Computed values

WC run on monoclinic InAl3Ga2PAs5 in Cm, #8 finished: alloy formation enthalpy from the Cm parent compounds InAl5PAs5 and InGa5PAs5 = 2.649 meV atom⁻¹